Computed values

Within Meep, on r2SCAN, PrOs4B4 [P42/n] is found to have a photomask dense-line image contrast of 96.1 % and a mask-induced best-focus difference between two pitches of 5.9 nm.
AgIn2 [Fm-3m, no. 225] was studied in Meep, on r2SCAN, where its photomask dense-line image contrast equals 94.8 % and its mask-induced best-focus difference between two pitches equals 18.9 nm.
Within Meep, on r2SCAN+rVV10, half-Heusler BiMgNi is found to have a photomask dense-line image contrast of 92.7 % and a mask-induced best-focus difference between two pitches of 12.2 nm.
AgB3Os2 [P-3m1, no. 164] was studied in Meep, on r2SCAN+rVV10, where its photomask dense-line image contrast equals 96.6 % and its mask-induced best-focus difference between two pitches equals 5.7 nm.